DFT results

r2SCAN predicts that monoclinic La3Ni2Ga4 (C2/m) has a ħω_p of 2.53 eV, an rms band velocity at the Fermi level of 2.86 ×10⁵ m/s, an interconnect figure of merit ρλ of 24.5 ×10⁻¹⁶ Ω m², a minimum plasma energy ħω_p of 1.97 eV, a maximum plasma energy ħω_p of 2.85 eV and a resistivity–mean free path product along the best axis of 20.7 ×10⁻¹⁶ Ω m². r2SCAN predicts that Pd3Pt2Ag3 (Immm) has a ħω_p of 5.27 eV, an rms band velocity at the Fermi level of 5.11 ×10⁵ m/s, an interconnect figure of merit ρλ of 10.6 ×10⁻¹⁶ Ω m², a minimum plasma energy ħω_p of 4.61 eV, a maximum plasma energy ħω_p of 5.65 eV and a resistivity–mean free path product along the best axis of 9.05 ×10⁻¹⁶ Ω m².